DFT results

DFT-r2SCAN predicts that perovskite CdTiO3 (space group Pnma) has a shear modulus of 98.4 GPa, a Young's modulus of 255 GPa, a Poisson ratio of 0.30, a density of 6.30 g/cm³, a hydrostatic bulk modulus of 211 GPa and a universal anisotropy index of 0.03. When it is measured, the shear modulus is 98 GPa (perovskite, isotropic aggregate value), the density is 6.32 g/cm³ (perovskite) and the bulk modulus is 212 GPa (perovskite, isotropic aggregate).
DFT-r2SCAN gives BiAuOSe (space group P21) a shear modulus of 11.8 GPa, a Young's modulus of 29.5 GPa, a Poisson ratio of 0.25, a density of 9.20 g/cm³, a hydrostatic bulk modulus of 15.4 GPa and a universal anisotropy index of 8.5.
r2SCAN+rVV10 predicts that C10H12N2O6SZn (space group C2/c) has a shear modulus of 8.3 GPa, a Young's modulus of 22.1 GPa, a Poisson ratio of 0.33, a density of 1.91 g/cm³, a hydrostatic bulk modulus of 20.5 GPa and a universal anisotropy index of 4.5.
DFT-r2SCAN gives Ti2MnNiRh2Al2 (space group P-4m2) a shear modulus of 99.9 GPa, a Young's modulus of 257 GPa, a Poisson ratio of 0.29, a density of 7.35 g/cm³, a hydrostatic bulk modulus of 200 GPa and a universal anisotropy index of 0.17.
DFT-r2SCAN predicts that LaNb2O6 (space group C2/m) has a shear modulus of 61.0 GPa, a Young's modulus of 159 GPa, a Poisson ratio of 0.30, a density of 5.45 g/cm³, a hydrostatic bulk modulus of 125 GPa and a universal anisotropy index of 2.1.
DFT-r2SCAN predicts that Eu2BiS4 (space group Pnma) has a shear modulus of 33.4 GPa, a Young's modulus of 85.2 GPa, a Poisson ratio of 0.27, a density of 6.22 g/cm³, a hydrostatic bulk modulus of 62.6 GPa and a universal anisotropy index of 0.07.
DFT-r2SCAN gives Pd3Cu2Ag2 (space group C2/m) a shear modulus of 42.2 GPa, a Young's modulus of 116 GPa, a Poisson ratio of 0.37, a density of 10.7 g/cm³, a hydrostatic bulk modulus of 150 GPa and a universal anisotropy index of 3.0.
DFT-r2SCAN gives Zr5GaGe3 (space group P63/mcm) a shear modulus of 81.0 GPa, a Young's modulus of 201 GPa, a Poisson ratio of 0.24, a density of 7.22 g/cm³, a hydrostatic bulk modulus of 128 GPa and a universal anisotropy index of 0.02.
r2SCAN+rVV10 gives Ce2(C3H2O6)3·6H2O (space group R32) a shear modulus of 14.0 GPa, a Young's modulus of 37.4 GPa, a Poisson ratio of 0.34, a density of 2.32 g/cm³, a hydrostatic bulk modulus of 37.4 GPa and a universal anisotropy index of 1.8.
DFT-r2SCAN gives perovskite-type TbRh3B a shear modulus of 92.7 GPa, a Young's modulus of 240 GPa, a Poisson ratio of 0.30, a density of 10.9 g/cm³, a hydrostatic bulk modulus of 195 GPa and a universal anisotropy index of 0.32.
DFT-r2SCAN predicts that HfTi3C2As2 (space group P3m1) has a shear modulus of 88.0 GPa, a Young's modulus of 227 GPa, a Poisson ratio of 0.29, a density of 7.39 g/cm³, a hydrostatic bulk modulus of 176 GPa and a universal anisotropy index of 1.3.
DFT-r2SCAN gives Sr6In2Ga (space group Fmmm) a shear modulus of 13.8 GPa, a Young's modulus of 33.8 GPa, a Poisson ratio of 0.22, a density of 3.83 g/cm³, a hydrostatic bulk modulus of 20.1 GPa and a universal anisotropy index of 0.31.